Formula, Space group, System, Method, Remark, Reciprocal of the direction-averaged inverse hole effective mass [m0]
Ba2TiZrO6, P4/mmm, +2% uniaxial strain along [100], PBEsol, doubtful, 1.286